C18Ca3F2 [Cm, No. 8]
functional: r²SCAN+rVV10
G: 86 GPa
tensile modulus: 215 GPa

CaEu2Zn [P4/mmm]
functional: r2SCAN
average volume per atom: 34 Å3/atom

magnesium monosulfide (MgS) [P63/mmc, No. 194]
functional: r²SCAN+rVV10
magnetic moment per atom: 0.0 μB/atom

Al4Hg2Ti5 [I4/mmm, No. 139]
functional: r2SCAN
density: 6.66 g/cm^3
energy relative to competing phases: 26 meV atom⁻¹
cohesive energy (E_coh): 3.84 eV atom⁻¹
DOS at the Fermi level: 0.68 per eV per atom

Ca5Pt3 (101) [I4/mcm, No. 140]
functional: r2SCAN
electron work function: 2.7 eV

K2MgS4Si [I-42m, No. 121]
functional: r²SCAN+rVV10
surface energy weighted by Wulff facet area fractions: 0.44 J m-2
surface area fraction of the dominant form on the equilibrium crystal shape: 53 %
equilibrium crystal shape (ECS) flatness: 1
elongation of the equilibrium crystal habit: 2.11
Wulff shape sphericity Ψ: 0.87
energy of formation for a particle 5 nanometres in size: -1.294 eV atom⁻¹

SnAs2O5 [Pbcn], Ta on Sn's site
functional: r²SCAN, against HSE06's band edges
donor level below the CBM: 0.70 eV
energy of the defect's acceptor level (E_VBM = 0): 1.41 eV
distance of the deepest charge transition level from the closer band edge: 0.70 eV

Ag2Ba3O5 [Cmcm, No. 63]
functional: r2SCAN
G: 38 GPa
tensile modulus: 98 GPa